{"formula": "HfZr6In", "sg": "P-6m2", "case": "Ta dopant on a Zr site (Ta(Zr)) (site 1 of 2), 8.33% Ta", "xc": "DFT-LDA", "density of states within about 0.4 eV of the Fermi level [states/eV per atom]": 1.059}
{"formula": "BaTlSb(10-10) slab", "sg": "P63mc", "case": "12.6 Å film", "xc": "HISS", "electron affinity [eV]": 2.8}
{"formula": "Ir2CoZn(11-20) slab", "sg": "R3m", "case": "4.0 Å film", "xc": "DFT (PBEsol)", "calculated band gap [eV]": 0.0}
{"formula": "Y2Ni6AlTl3", "sg": "C2/m", "xc": "TM", "remark": "doubtful: it includes the strain energy of another functional's geometry", "energy of formation [eV per atom]": -0.2}
{"formula": "Hf4C2SbTe", "sg": "P-6m2", "case": "Si dopant on a C site (Si(C)), 1 in 8", "xc": "HISS", "density of states within about 0.4 eV of the Fermi level [states/eV per atom]": 0.260}
{"formula": "W2B", "sg": "I4/mcm", "case": "Hf dopant on a W site (Hf(W)), 1 in 16", "xc": "r2SCAN meta-GGA", "lattice constant a [Å]": 5.584, "lattice constant c [Å]": 4.783, "mean distance from the doped site to its 15 nearest neighbours [Å]": 2.801, "change in volume per atom [%]": 1.335}
{"formula": "Sr4Ir2CdIn3", "sg": "Cm", "xc": "MACE-MPA-0 (machine-learned potential)", "bulk modulus [GPa]": 36}
{"formula": "ScPdGa", "case": "(001) film, about 8 Å thick", "xc": "r2SCAN meta-GGA", "density of states within about 0.2 eV of the Fermi level [states/eV per atom]": 0.690}
{"formula": "SrPdAu4", "sg": "P-6m2", "xc": "HISS", "remark": "doubtful", "density of states within about 0.4 eV of the Fermi level [states/eV per atom]": 0.195}
{"formula": "Sn6GeSi5", "sg": "P3m1", "case": "neutral Sn vacancy (V(Sn)) (site 3 of 6), 36-atom cell", "xc": "DFT-LDA", "remark": "doubtful", "net spin moment of the cell [μB]": 0.247, "largest spin moment on one atom [μB]": 0.029}
{"formula": "WSn3S5Se3", "sg": "Cm", "xc": "v2-sregTM", "density of states within about 0.4 eV of the Fermi level [states/eV per atom]": 0.403}
{"formula": "Ta2NbGe2", "sg": "P4/mbm", "xc": "DFT-LDA", "remark": "doubtful: it includes the strain energy of another functional's geometry", "energy of formation [eV per atom]": -0.4}